Computed values

Formula; Space group; Theory; Result
C18H20N2S2; P-1; r2SCAN+rVV10 shifted to the HSE06 gap; "589 nm refractive index along an indicatrix axis inclined at 46° to a 1.60; refractive index at 589 nm in a direction 38° from the b axis 2.04; 589 nm refractive index along an indicatrix axis inclined at 49° to a 2.14"
Al2Te2BrCl; Cm; DFT (r2SCAN); band gap E_g neglecting spin-orbit coupling (r2SCAN) 2.59 eV